Simulation summary

Crystal & System & Method & Remark & Result \\
\hline
bare Si(001) slab with the (2×1) reconstruction & band of the bend of GeH bonded to three Si (2 modes per cell) at the reacting site after the step AsH3(g) → AsH2* + H* (at neighbouring atoms of two dimers in one row (bare Ge and bare Ge)), 2.4 nm² cell & GGA-PBEsol & not checked against measurements; the product may have lower forms & infrared intensity (per cell, field normal to the surface) 0.0 km/mol \\
isolated neutral As–As atom pair & lowest electronic state found, relative to the separate atoms & scalar-relativistic r²SCAN & not checked against measurements & interaction energy (0.25 Å apart) 11020.8 eV; interaction energy (0.3 Å apart) 7180.8 eV; interaction energy (0.35 Å apart) 4758.6 eV; interaction energy (0.4 Å apart) 3308.1 eV; interaction energy (0.45 Å apart) 2373.5 eV; interaction energy (0.5 Å apart) 1725.9 eV \\
gaseous CdBr2⁺ & doublet, cation of: cadmium dibromide & ωB97X-D3(BJ) & - & Hirshfeld charge on the Cd atom 0.71 e; least positive Hirshfeld charge on one Br atom -0.11 e; most positive Hirshfeld charge on one Br atom 0.39 e; Hirshfeld spin population on the Cd atom 0.02; lowest Hirshfeld spin population on one Br atom 0.01; highest Hirshfeld spin population on one Br atom 0.97 \\
the aqueous cleavage of the Si-Ge bond of Si(OSiH3)(GeH3)2-GeH3 (a cluster model of SiGe under its native oxide) by HF2⁻ & 3 further explicit waters, etchant at 1 mol/L, associative path & ωB97M-V/C-PCM//B3LYP-D4 & this method missed its lab check & Gibbs energy of the reactant complex relative to the separated reactants (25 °C) 44.3 kJ/mol; Gibbs energy of the first transition state relative to the separated reactants (Si-F forms and 2 H transfers, 25 °C) 51.8 kJ/mol; Gibbs energy of the first intermediate relative to the separated reactants (adduct, 25 °C) 38.4 kJ/mol; Gibbs energy of the second intermediate relative to the separated reactants (with the bond broken and a new group on the center, 25 °C) 49.5 kJ/mol; Gibbs energy of the third transition state relative to the separated reactants (Si-F forms and H transfer, 25 °C) 58.3 kJ/mol; Gibbs energy of the third intermediate relative to the separated reactants (with the bond broken and a new group on the center, 25 °C) 52.4 kJ/mol \\
a-Si3N4 surface bearing 4.3 NH2 groups and 4.3 NH groups per nm² & reaction [C5H7O2]* + MoOF4 → F* + [C5H7O2]MoOF3 at a full inhibitor layer of acetylacetone (enol) (bound by Hacac + NH2* → C5H7O2* + NH3; 3.4 per nm²), 1.16 nm² cell, gas at 10 Pa & transition-state theory on HSE06-D3(BJ)//r²SCAN+rVV10 & not checked against measurements; its edge-sharing tetrahedra may be unusually reactive; one patch of a glass that a learned potential made; the slab has a lower form; with estimated vibrations & log10 of the rate constant of the reaction from the adsorbed state in s⁻¹ (400 °C) -13.0 \\
an adlayer of atomic F on Al-terminated RuAl(100) & 1.07 nm² cell & rev-vdW-DF2 & not checked against measurements; the surface itself rearranges & mean formation energy per adsorbate (11.2 per nm², against F2(g)) -4.31 eV; mean formation energy per adsorbate (13.0 per nm², against F2(g)) -4.24 eV; mean formation energy per adsorbate (14.9 per nm², against F2(g)) -4.16 eV \\
monoclinic ZrO2(010) between TiN(001) electrodes & O atom (bonded to 2 Zr at 1.94 to 2.10 Å with an angle of 112°; 4.4 Å into the monoclinic ZrO2(010) from the electrode's outer plane) in a stack & r²SCAN & one small model of the interface; the stack has a lower, rebuilt form; the stack's own moments are left out & Bader charge of O (ground state) -1.27 e \\
gaseous Si(vinyl) & name: vinylsilicon & ωB97M-V without VV10//ωB97X-D3(BJ) & - & dipole moment 0.38 D \\
2H-WSe2 & Pd_{W}, with the pure elements as reservoirs & rev-vdW-DF2 with HSE06 band edges & not checked against measurements & formation energy with Fermi level in mid gap 3.49 eV; most stable charge with Fermi level in mid gap 0.00 e \\
a-In–Ga–Zn–O with cation ratio In:Ga:Zn = 1:3:6 & interstitial H (charge 0; as H on metal; nearest metals Zn at 1.7 Å, Zn at 1.7 Å, Zn at 2.8 Å, Zn at 3.0 Å and Zn at 3.1 Å) & LAK on r²SCAN geometries & not checked against measurements; a learned potential made the glass; the structure isn't a minimum in HSE06; this form is never the stable one in HSE06 & standard deviation of the whole ESR pattern from In, Ga and H hyperfine splittings 7.8 mT; standard deviation of the whole ESR pattern from In, Ga and H hyperfine splittings (without the nucleus that adds most) 2.5 mT; participation ratio of the spin (as a share of a cell of about 150 atoms) 0.055 \\
ferroelectric LiNbO3 & W_{Li} & HSE & an unsure finite-size correction & emission width at 300 K (hole capture at charge +4) 0.79 eV \\
bcc W(110) / δ-Ni2Si(010) junction & listed from the bottom up, matched at 9:2 surface cells, strained by up to 2.1%, each crystal's close-packed rows turned from the last one's by 6° & RPBE & the same calculation in r2SCAN missed its lab check; an idealized interface & work of adhesion (between the lower W and the upper Ni2Si) 3.76 J/m² \\